Calculated properties

formula & case & method & remark & A_iso(¹³C) [MHz] & dipolar part of the ¹³C hyperfine interaction, (A∥ − A_iso)/2 [MHz] & spin density integrated over the atom's Voronoi cell [electrons] \\
\hline
zincblende CSi & pair made of a substitutional boron impurity at the silicon site and a substitutional boron impurity at the carbon site, 3C polytype, charge +1, spin 1/2, about Cs symmetry, nucleus: C with 4 Si at 1.87 to 1.89 Å, 3.1 Å from the atom with the most spin, mean of 2 alike & DD-PBE0 on HSE06 geometries & probably depends on the cell's size & 1.50 & 2.51 & 0.022 \\